Computed values

| Formula | Space group | System | Method | Remark | Result |
|---|---|---|---|---|---|
| TiGeSi | C2/c | 600 K | r2SCAN | metallic, and in good metals electrons carry most of the heat; by r2SCAN, their part is 55 W/(m K) at 300 K; the lattice part leaves out scattering by electrons, so may be too high | a-axis lattice thermal conductivity 4.7 W m⁻¹ K⁻¹; κ_lat (b axis) 4.1 W m⁻¹ K⁻¹; c-axis phonon thermal conductivity kph 6.8 W m⁻¹ K⁻¹ |
| CaHgO2 | R-3m | 300 K | r2SCAN | - | a-axis lattice thermal conductivity 14 W m⁻¹ K⁻¹; κ_lat (b axis) 14 W m⁻¹ K⁻¹; c-axis phonon thermal conductivity kph 22 W m⁻¹ K⁻¹ |
| γ-manganese tetraphosphide | - | 300 K | r2SCAN | - | a-axis lattice thermal conductivity 50 W m⁻¹ K⁻¹; κ_lat (b axis) 42 W m⁻¹ K⁻¹; c-axis phonon thermal conductivity kph 39 W m⁻¹ K⁻¹ |
| lanthanum fluorosulfide | P63/mmc | 300 K | r2SCAN | - | lattice heat conductivity 4.1 W m⁻¹ K⁻¹; isotopically pure lattice thermal conductivity 4.1 W m⁻¹ K⁻¹; polycrystalline lattice thermal conductivity (100 nm grain size) 3.3 W m⁻¹ K⁻¹; lattice thermal diffusivity 2.1 mm²/s; CV/V 1.93 MJ/(m³ K); anharmonic phonon line width in % of frequency (heat-capacity-weighted average) 2.3 |